Q: What does SevenNet-0 (machine-learned potential) give for AgCu2MnSe4 [#121]?
A: The bulk modulus is 51 GPa.

Task: estimate the PBEsol result for the (11-20) surface of SrUO4 [R-3m] (7.8 Å film).
Answer: electron affinity 2.85 eV

Task: estimate the HSE06 result for Sc3In3Al2N8 [#156].
Answer: calculated widest gap near the Fermi level 2.796 eV and calculated gap between filled and empty levels 2.796 eV

Task: estimate the PET-OMAD-S (machine-learned potential) result for a neutral Rh interstitial in YRhBC [P4/nmm] (32-atom cell, from the pure elements).
Answer: formation energy 2.73 eV

Task: estimate the r2SCAN result for neutral copper on the sulfur site (next to 1 Cu and 3 Sc) in Sc5CuS8 [#216] (28 atoms/cell).
Answer: mean outward shift of the defect site's first shell of neighbours 0.170 Å and largest shift of a host atom 0.456 Å

Task: estimate the GAM result for the (11-20) surface of SnGe3 [R-3] (15.5 Å film).
Answer: density of states within about 0.2 eV of the Fermi level 0.324 states/eV per atom

Q: What does PET-OMat-S (machine-learned potential) give for Cu2Sn3Pb [#224]?
A: The transverse speed of sound in a polycrystal is 1.378 km/s and the elastic Debye temperature is 161.7 K.

Q: What does r2SCAN give for AsNO [#9]?
A: The bulk modulus is 45 GPa.

Q: What does optB88-vdW give for a bismuth substitutional on tellurium (next to 4 Cd) in Cd3Hg2Se2Te3 [#8] (1 of 9 replaced)?
A: The substitution energy is 1.94 eV.

Task: estimate the PBEsol result for Mn3FePdNi5 [Pmm2].
Answer: density of states within about 0.4 eV of the Fermi level 1.153 states/eV per atom, spin polarisation near the Fermi level 5.36 %, shear modulus (Hill average) 66.06 GPa, Young's modulus (Hill average) 173.9 GPa, highest zone-centre vibration of the computed cell 291.1 cm⁻¹ and largest spin moment on one atom 3.278 μB

Task: estimate the PBEsol result for neutral tellurium on the selenium site (site 3 of 3) in ZnInGaSe3Te [#1] (35-atom supercell, elemental reference states).
Answer: formation energy 0.53 eV

Q: What does r2SCAN give for a lanthanum substitutional on yttrium (next to 3 N) in Y8CN3 [#166] (1 of 32 replaced)?
A: The lattice constant a is 7.084 Å, the lattice constant c is 17.89 Å, the mean distance from the doped site to its 3 nearest neighbours is 2.624 Å and the change in volume per atom is 0.782 %.